Formula, Symmetry, System, Functional, Remark, Result, expt.
AlGaPSb, I2_12_12_1, -, M05-2X, -, calculated Eg 2.94 eV, -
Cu2AuY3, P4/mmm, -, PET-MAD-S 1.6 (machine-learned potential), -, elastic stiffness constant C44 31.95 GPa; VRH Poisson's ratio 0.310; longitudinal acoustic velocity (polycrystalline average) 3.933 km/s; vt (polycrystal) 2.065 km/s; Debye temperature from elastic constants 246.9 K, -
Al3Co, Cmcm, -, HSE06, -, ΔEf -0.10 eV per atom, "Al3Co (phase not stated): formation enthalpy = -36.4 kcal/mol, or -0.395 eV/atom (298 K)"
Zr6MoTi2N3, C2/m, -3% uniaxial strain along [010], HSE06, -, calculated Eg 0.00 eV, -
BaGa2Se2Te2, Cccm, -, vdW-DF3-opt1, -, calculated Eg 0.93 eV, -
Zn2HgCdSe4, P3m1, -, HSE06, -, calculated direct band gap 1.065 eV, -
BiK2CsF6, R3, -, PET-MAD-S 1.6 (machine-learned potential), -, arithmetic mean of the Voigt and Reuss shear moduli 7.91 GPa; Young's modulus (Voigt–Reuss–Hill average) 21.55 GPa; elastic stiffness constant C11 48.39 GPa; elastic stiffness constant C12 30.99 GPa; elastic stiffness constant C13 17.76 GPa; elastic stiffness constant C33 25.89 GPa, -
Mg4Hg2S3Se3, P3m1, -, SOGGA, -, orientationally averaged effective hole mass (harmonic average) 0.308 m_e; arithmetic mean of the Voigt and Reuss shear moduli 15.08 GPa; Young's modulus (Voigt–Reuss–Hill average) 41.40 GPa; elastic stiffness constant C11 77.91 GPa; elastic stiffness constant C12 49.06 GPa, -
L12 Co3Ti, Pm-3m, +1.5% biaxial strain in the (001) plane, r2SCAN, doubtful, magnetic moment per atom 0.70 μ_B/atom, -
Sr4GeS5, I4/mmm, -, PET-OMAD-S (machine-learned potential), without LO-TO splitting, maximum zone-center phonon frequency (no LO-TO splitting) 304 cm^-1, -
Cu2BiYO4, P-6m2, 2 + 2 superlattice, HSE06, -, volume 16.2 Å³ per atom, -
SnVS3Se, P3m1, on the lattice of VPtS3Se, SCAN+rVV10, -, magnetic moment per atom 0.17 μ_B/atom, -
AuAgNa2Se2, P-6m2, on the lattice of Na2AgAuTe2, r2SCAN, -, lowest zone-center optical phonon frequency (negative if imaginary) -80.54 cm^-1, -
GaHf2C, R-3m, -1.5% uniaxial strain along [11-20], r2SCAN, without LO-TO splitting, maximum zone-center phonon frequency (no LO-TO splitting) 609 cm^-1, -
KNa2LaI6, R3, +1% biaxial strain in the (0001) plane, r2SCAN, -, lowest zone-center optical phonon frequency (negative if imaginary) 31.80 cm^-1; ⟨ε∞⟩ 3.210; long-wavelength index of refraction (isotropic average) 1.792; double refraction (ne − no) 0.000, -
rubidium hexachlorozirconate, R-3, +3.6% biaxial strain in the (11-20) plane, HSE06+D3(BJ), "doubtful: the cells may differ in a second way, such as a distortion that only some of them made, so their differences needn't come from the stated change", calculated direct band gap 4.950 eV, -
Nb2ScYO8, P2, -, DD-r²SCANH, -, calculated Eg 5.98 eV, -
YTlSTe, R3m, -, LDA, -, average electron effective mass 0.87 m_e, -
Sn2Pb2TeSSe2, Pm, -, HISS, -, average electron effective mass 0.28 m_e, -
AlNi2Co, R-3m, -, PBEsol+SOC, -, density of states N(E) averaged over approximately EF ± 0.2 eV 0.992 states/eV per atom; maximum local spin moment 1.679 μB; maximum on-site orbital magnetic moment (absolute value) 0.082 μB, -
Sc4S4TeSe, Imm2, -, r²SCAN+D3(BJ), doubtful, average electron effective mass 3.11 m_e, -
Na4HCl2Br, P2/m, -, PBEsol, without LO-TO splitting, maximum zone-center phonon frequency (no LO-TO splitting) 508 cm^-1, -
Zn2Au4Y3La3, I4/mmm, -, AM05, -, ΔEf -0.60 eV per atom, -
NiV, P2_1/m, -, PBEsol, -, lowest zone-center optical phonon frequency (negative if imaginary) 130.4 cm^-1, -